Simulation summary

With PBEsol, we obtain for a neutral P vacancy in RbNa2Cu3P2 (space group R-3m) (32-atom cell, from the pure elements) a defect formation energy of 2.94 eV.

With N12, we obtain for IrN2 (space group P21/c) a volume of 9.0 Å³/atom.

Calculations on tin substituting for titanium (Sn(Ti)) (5-fold site) in N₃Ti₄ (space group Cmmm) (1 in every 16 substituted) with r2SCAN yield a lattice constant a of 6.044 Å, a lattice constant b of 8.392 Å, a lattice constant c of 3.026 Å, a mean distance from the doped site to its 5 nearest neighbours of 2.301 Å and a change in volume per atom of 2.226 %.

Calculations on a (100) slab of Ga₂MoTi₃ (space group Cmmm) (4.3 Å thick film) with PET-OMAD-S (machine-learned potential) yield a surface energy of 1.86 J/m2.

With r2SCAN, we obtain for a neutral cobalt monovacancy (V(Co)) (next to 11 Co and 1 Ni) in Co₈Ni (space group I4/mmm) (cell size N_atoms = 27) a density of states within about 0.4 eV of the Fermi level of 0.816 states/eV per atom, a spin polarisation near the Fermi level of -65.04 %, a net spin moment of the cell of 45.27 μB and a largest spin moment on one atom of 2.014 μB.

With PBEsol, we obtain for lead substituting for bismuth (Pb(Bi)) in Bi₂GeRh₃ (space group Cm) (1 in every 12 substituted) a substitution energy of 0.24 eV.

With rev-vdW-DF2, we obtain for a (100) slab of CaIrRuSi₂ (space group I4̄m2) (6.2 Å thick film) a density of states within about 0.2 eV of the Fermi level of 0.658 states/eV per atom.

With r²SCAN+D3(BJ), we obtain for a neutral selenium monovacancy (V(Se)) (site 3 of 3) in Hf₂Se₃Te (space group P2/m) (cell size N_atoms = 24) a mean outward shift of the defect site's first shell of neighbours of 0.071 Å and a largest shift of a host atom of 0.134 Å.

Calculations on a (100) slab of HgPb₂S₃ (space group C2/m) (6.0 Å thick film) with r2SCAN yield a calculated smallest direct gap of 0.452 eV.

Calculations on Se substituting for Cu in T′-La2CuO4 (space group I4/mmm) (1 in 5) with HSE06 yield a density of states within about 0.4 eV of the Fermi level of 0.091 states/eV per atom.

Calculations on a (110) slab of Ga₂Ta₃Zr (space group Fmm2) (4.5 Å thick film) with BEEF-vdW yield a work function of 4.18 eV.

Calculations on AsPtSb (space group P2₁/c) with TM yield a density of states within about 0.4 eV of the Fermi level of 0.212 states/eV per atom.

With r2SCAN, we obtain for In2Ga3P4As (space group Imm2) a volume of 22.8 Å³/atom.

With PBEsol+D3(BJ), we obtain for MgS₂SeTeZn₃ (space group Pm) a hole mass (harmonic mean over directions) of 0.308 m_e.

With PBEsol, we obtain for a sheet of F₁₂MnTa₂ a largest spin moment on one atom of 4.356 μB.

Calculations on BiSc₄Te₃ (space group Cmmm) with HSE06 yield a volume of 25.5 Å³/atom.